Computed values

Formula, Space group, Functional, Remark, Result
Cu₂O₄Tl, I4₁/a, r2SCAN+U+rVV10, -, maximum on-site magnetic moment 0.62 μ_B; saturation magnetisation μ_0M_s 0.00 T
BaFeGe₂Mn₄Sb, P4/mmm, r2SCAN meta-GGA, the magnetic order is undecided, maximum on-site magnetic moment 3.65 μ_B; saturation magnetisation μ_0M_s 0.00 T; Fermi-level spin polarization magnitude 0.00 %; energy gain of the FM state over the most stable alternative spin configuration -2 meV per magnetic atom
FGdHf₃O₂₃Ti₈, P1, r2SCANh, the magnetic order is undecided, maximum on-site magnetic moment 6.85 μ_B; saturation magnetisation μ_0M_s 0.19 T; energy gain of the FM state over the most stable alternative spin configuration 0.0 meV per magnetic atom
Co₁₆Fe₇HfPSn₇, F4̄3m, r2SCAN meta-GGA, -, maximum on-site magnetic moment 3.24 μ_B; saturation magnetisation μ_0M_s 1.24 T; Fermi-level spin polarization magnitude 100 %; energy gain of the FM state over the most stable alternative spin configuration 27 meV per magnetic atom